- tetragonal Ag2BaGeS4 (space group I-42m): GW (G₀W₀@r2SCAN) VBM quasiparticle weight Z 0.77, renormalisation factor Z at the conduction-band minimum 0.80